Simulation summary

formula; space group; system; functional; result
Pb3W2N6; I4/mmm; on the lattice of Ca3W2N6; r²SCAN; lowest zone-center optical phonon frequency (negative if imaginary) 41.29 cm⁻¹
In₆Te₃Se₂S; P1; -; optB86b-vdW; effective mass of electrons 0.18 m_0
YHBrI; P6₃mc; -; LDA; volume per atom 23 Å3/atom
BaB₂HfO₆; R3̄; -1% strain applied along the [112̄0] axis; M05-2X; computed energy band gap 9.8 eV